DFT results

CdCN<sub>2</sub> [R-3m]; GGA-PBEsol (remark: doubtful: two programs disagree under PBEsol); mean phonon thermal conductivity κ<sub>ph</sub> at a temperature of 300 K 6.976 W/(m·K); lattice thermal conductivity κ<sub>L</sub> along c at 300 K 9.524 W/(m·K); average κ<sub>L</sub> at 300 K (isotopically pure) 7.031 W/(m·K)